| Crystal | Symmetry | Functional | Mean atomic volume [Å^3/atom] |
|---|---|---|---|
| monoclinic Fe<sub>3</sub>Ga<sub>5</sub>O<sub>12</sub> | Pm | r2SCAN | 10.8 |